compound	space group	system	method	remark	result
La2Ir5Ni5	Pmmm	Pt substituting for Ir (next to 4 Ir and 4 Ni), 1 in 10	r²SCAN	-	N(E) within ~0.4 eV of E$_F$ 0.879 states/eV per atom
Ba3Au2Zn2P4	P-3m1	Ga substituting for Zn, 1 in 8	HSE	-	N(E) within ~0.4 eV of E$_F$ 0.169 states/eV per atom
La2AuGe	Fm-3m	-	PET-OMat-S (machine-learned potential)	without LO-TO splitting	highest Γ-point phonon frequency 114 1/cm
monoclinic Ca$_3$Sr$_2$Ba$_4$	C2/m	-	r²SCAN	-	length of lattice vector a 20.13 angstrom; unit-cell edge length b 4.943 angstrom; c-axis lattice parameter 10.56 angstrom; density 2.808 g/cc; average nearest-neighbor distance ⟨d$_{NN}$⟩ 4.076 angstrom; β angle of the conventional unit cell 108.1 °
AgCuIn2Te4	I-42m	(100) surface, 12.6 Å film	DFT-LDA	doubtful: it includes the strain energy of another functional's geometry	surface formation energy 0.85 J m-2
monoclinic Cu$_2$NaH$_2$Se$_2$O$_{10}$	C2/m	-	MS-B86bl	-	highest spin magnetic moment among all atomic sites 0.345 μ_B
hexagonal GaMg(11$\bar{2}$0) surface	P$\bar{6}$m2	d$_{slab}$ = 9.5 Å	rev-vdW-DF2	doubtful: it includes the strain energy of another functional's geometry	surface formation energy 0.78 J m-2
BaHBr2	P2/m	neutral Ba vacancy (16-fold site), 32-atom cell, from the pure elements	SOGGA	doubtful: it includes the strain energy of another functional's geometry	defect formation energy 8.98 eV
orthorhombic Al$_4$InPAs$_4$	Imm2	Mg incorporated on the Al sublattice (Mg$_{Al}$) (site 2 of 4), 1/20 substitution	r²SCAN	-	length of lattice vector a 4.041 angstrom; unit-cell edge length b 4.053 angstrom; c-axis lattice parameter 28.74 angstrom; average of the 4 shortest interatomic distances from the doping site 2.569 angstrom; volumetric strain based on volume per atom 0.607 %
trigonal SnAgFrF$_6$	P312	-	HISS	-	effective mass of electrons 0.58 m₀
monoclinic cobalt phosphosulfide (CoPS)	P2$_1$/c	(010) facet, d$_{slab}$ = 10.7 Å	PET-OMat-S (machine-learned potential)	-	surface formation energy 1.19 J m-2
trigonal CaSrSi$_4$	P$\bar{3}$m1	Sc incorporated on the Ca sublattice (Sc$_{Ca}$), 1/4 substitution	r²SCAN	-	length of lattice vector a 3.934 angstrom; c-axis lattice parameter 9.771 angstrom; average of the 6 shortest interatomic distances from the doping site 2.919 angstrom; volumetric strain based on volume per atom -2.575 %